crystal; space group; system; functional; result
orthorhombic Al6CuRu5; Immm; (1 0 1) surface; RPBE; surface energy per unit area 2.2 J/m²
monoclinic ZrMg4; C2/m; -; r2SCAN meta-GGA; atomic volume 22 Å³/atom
monoclinic PdCd7Hg8O16; C2/m; NSP calculation; HSE06 hybrid DFT; ΔE_f -0.6 eV per atom
tetragonal ZrMg; P4/mmm; -; r2SCAN meta-GGA; "equilibrium crystal shape (ECS) elongation 1; ECS flatness 1.1; dominant facet family's share of the equilibrium crystal shape (ECS) area 31 %; average surface energy γ_avg of the Wulff particle 1.424 J/m²; formation energy of a 5 nm nanoparticle 0.322 eV per atom; particle sphericity from the Wulff construction 0.97"
perovskite GaHoO3; -; (1 2 0) surface; r2SCAN meta-GGA; surface energy per unit area 1.6 J/m²
LTT CoLa2O4; -; -; r2SCAN meta-GGA; compression modulus 132 GPa
GaMo2C MAX phase; P63/mmc; N at an interstitial site; r2SCAN meta-GGA; "binding energy of a single interstitial N atom 0.10 eV; relaxation volume of one N interstitial 4.1 Å³; M_tot(host cell + one N atom) − M_tot(host cell) 0.00 μ_B"
AlGe2Bi; I-42d; -; r2SCAN+rVV10; net spin moment 0.0 μB per atom
orthorhombic NiTbGe3; Cmmm; -; r2SCAN meta-GGA; ΔE_f -0.6 eV per atom
tetragonal Zr3Ge2; P4/mbm; (1 1 1) surface; r2SCAN+rVV10; surface energy per unit area 2.1 J/m²
ilmenite-type NaNbO3; R-3; (10-17) surface; DFT-LDA; surface energy per unit area 0.6 J/m²
TmAuW2O8; Pmmn; no spin; HSE06 hybrid DFT; ΔE_f -2.2 eV per atom